At the DFT-r2SCAN level, a Zn atom (bonded to 4 O; 2.44 Å from the defect) at interstitial H (charge -1; as a hydroxyl; nearest metals Zn at 2.4 Å, Zn at 2.4 Å, In at 2.5 Å, Ga at 2.6 Å and In at 2.6 Å) in a-InGaZnO4 obtained at a quenching rate of 270 K ps⁻¹ (remark: not checked against measurements; a learned potential made the glass; metals trap two of the electrons, and in HSE06 such forms are almost never as stable as charge +1; without the cell's charged background, about 0.2 eV higher per unit of positive charge; with the core hole its sign may differ) shows a Zn 1s binding energy shift in the initial-state approximation, relative to the Zn mean in the pristine film of 0.38 eV and an initial-state ΔBE(Zn 1s) vs. the same atom without the defect of 0.34 eV.